Computed values

Crystal  Symmetry  Theory  Remark  Energy of mixing ΔE$_{mix}$ (reference states: Ta$_2$NbN$_3$ and Ta$_2$NbC$_3$, both in space group Amm2) [meV atom⁻¹]
Ta$_2$NbC$_2$N  Cm, #8  OFR2  doubtful: it includes the strain energy of another functional's geometry  -17.92